Cu$_2$Fe$_4$V$_6$O$_{17}$ [Cm]; PBE+U; volume 15 Å³/atom
Ba$_3$ZrTi$_2$O$_9$ [Cmm2]; PW91; volume 14 Å³/atom